Computed values

At the LAK on r2SCAN geometries level, an O atom (bonded to 1 In, 2 Ga and 1 Zn; 3.91 Å from the defect) at an O vacancy (charge 0; the missing O was bonded to 2 In and 1 Zn; nearest metals In at 1.6 Å, In at 1.9 Å, Zn at 3.4 Å, Zn at 3.4 Å and Zn at 3.5 Å) in amorphous InGaZnO4 of low density (5.53 g/cm³) (remark: such values missed their lab check; a learned potential made the glass) shows a C_Q (e²qQ/h) of ¹⁷O of 3.43 MHz.